bixbyite In2O3 (space group Ia-3), Fe on In's site, charge +1, spin 2, on the In site with 6 O at a mean 2.19 Å, about C2 symmetry, nucleus: In with 6 O at 2.17 to 2.21 Å, 3.36 Å from the atom with the most spin, mean of 2 alike; DD-PBE0 on HSE06 geometries (remark: the isotropic part lacks core polarization); A_iso(¹¹⁵In) 3.35 MHz; ¹¹⁵In dipolar hyperfine coupling T (A∥ = A_iso + 2T) 0.58 MHz